Calculated properties

B-O5Ta2, Ti in an interstitial position (Ti_i); DD-RSH-CAM (remark: a lower state may be missing; less sure for a partly filled d or f shell; a charge may not be stable; this method missed its lab check); (3+/2+) level relative to the valence band maximum: 4.83 eV; (3+/2+) level's depth below the conduction band minimum: 0.83 eV; (2+/1+) level relative to the valence band maximum: 4.97 eV; (2+/1+) level's depth below the conduction band minimum: 0.68 eV; (1+/0) level relative to the valence band maximum: 5.12 eV; (1+/0) level's depth below the conduction band minimum: 0.54 eV
CH on Se's site in free-standing monolayer 1T-PtSe2; dielectric-dependent range-separated hybrid r²SCAN (remark: such values missed their lab check); (1+/0) level relative to the valence band maximum: 0.32 eV; (1+/0) level's depth below the conduction band minimum: 2.15 eV; vacuum-aligned ε(+1/0): -6.12 eV; (0/1-) level relative to the valence band maximum: 1.10 eV; (0/1-) level's depth below the conduction band minimum: 1.37 eV; vacuum-aligned ε(0/-1): -5.34 eV